DFT results

According to HSE06, Hg2ZnSe3 (Cc, no. 9) has an average volume per atom of 27.1 Å³ per atom.
According to r²SCAN with independent particles and HSE06's gap, at 589 nm, SrGe(BO3)2 (R-3, no. 148) has a Δn at 589 nm (for hν < direct Eg) of 0.066 and a refractive index n at 589 nm (below the direct band gap) of 1.72.
At the r²SCAN level, the (100) surface of B1 LaN shows a γ_surf of 0.60 J/m2.
At the r²SCAN level, TiV3B8 (P6/mmm) shows an incompressibility of 287 GPa.